Calculated properties

crystal	symmetry	method	result
C₃₂H₂₀CrF₁₀O₄P₂	P1̄, no. 2	r2SCAN+rVV10	atomic volume 11 Å3/atom
La₂Co₃As₄	P4̄m2, no. 115	r2SCAN meta-GGA	plasma frequency 2.91 eV; root-mean-square Fermi velocity 3.78 ×10⁵ m/s; electrical resistivity times electron MFP 23.1 ×10⁻¹⁶ Ω m²; ħω_p,min 2.80 eV; maximum plasma frequency 2.96 eV; ρ0λ along the best axis 22.0 ×10⁻¹⁶ Ω m²
Sc₄RhIr	C2/c, no. 15	r2SCAN meta-GGA	Sc–Rh nearest-neighbor distance 2.63 Å; Sc–Ir nearest-neighbor distance 2.67 Å
Li₃TlMg₄F₁₂	Im3̄, no. 204	r2SCAN with spin–orbit coupling	spin-splitting energy ΔE (VB) 0.00 meV; α (VB spin splitting) 0.00 eV Å; magnitude of the conduction-band spin splitting 0.00 meV; SOC-induced spin-splitting parameter α (conduction band) 0.00 eV Å
Mn5Pd6Ag	Immm	r2SCAN meta-GGA	magnetic moment per atom 0.0 μB/atom
Zr₂WCo₃	R3̄m, no. 166	r2SCAN meta-GGA	magnetic moment per atom 0.0 μB/atom
Ba₂Ga₂As₂P	C2/m, no. 12	r2SCAN+rVV10	Im ε_inter at ħω = 0.5 eV 1.9; Im ε_inter at ħω = 0.75 eV 5.8; Im ε_inter at ħω = 1 eV 3.5; Im ε_inter at ħω = 1.25 eV 3.4; Im ε_inter at ħω = 1.5 eV 8.6; Im ε_inter at ħω = 2 eV 10
Ca₅InGa₂	I4/mcm, no. 140	r2SCAN meta-GGA	Im ε_inter at ħω = 0.5 eV 57; Im ε_inter at ħω = 0.75 eV 33; Im ε_inter at ħω = 1 eV 21; Im ε_inter at ħω = 1.25 eV 15; Im ε_inter at ħω = 1.5 eV 15; Im ε_inter at ħω = 2 eV 17